DFT results

crystal; case; functional; remark; result
SOCl2 adsorbate on a clean RuAl(110) substrate; 1.00 intact molecules per nm²; r²SCAN+rVV10; "partly dissociated, with a bond stretched by over 18%; at best metastable, as a reacted form is lower in r2SCAN+rVV10"; "shortest S_ads–Al_surf bond distance 2.57 Å; shortest Cl_ads–Ru_surf bond distance 2.37 Å; shortest O_ads–Ru_surf bond distance 2.09 Å; maximum change in S–Cl bond length upon adsorption 0.482 Å; maximum change in S–O bond length upon adsorption 0.101 Å"
EtSH adsorbed on amorphous Al2O3 with 7.2 F per nm²; 0.90 intact molecules per nm²; r²SCAN+rVV10; "one small patch, and a learned potential made the glass; the surface is metastable, as it has a lower form; a bond of the surface opens"; "shortest S_ads–Al_surf bond distance 2.44 Å; maximum change in S–C bond length upon adsorption 0.010 Å; maximum change in S–H bond length upon adsorption 0.010 Å"